| Compound | System | Theory | Remark | ¹⁷O quadrupole coupling C_Q (eQV_zz/h) [MHz] | Asymmetry parameter of the nuclear quadrupole interaction |
|---|---|---|---|---|---|
| amorphous InGaZnO4 cooled from the melt at 3 K/ps | O atom (bonded to 1 In and 3 Zn; 3.44 Å from the defect) at interstitial H (charge -1; as a hydroxyl; nearest metals Ga at 2.4 Å, In at 2.4 Å, Zn at 2.4 Å, In at 2.7 Å and Ga at 3.4 Å) | r2SCAN | such values missed their lab check; a learned potential made the glass; metals trap two of the electrons, and in HSE06 such forms are almost never as stable as charge +1; includes a lasting rearrangement of the glass | 2.32 | 0.65 |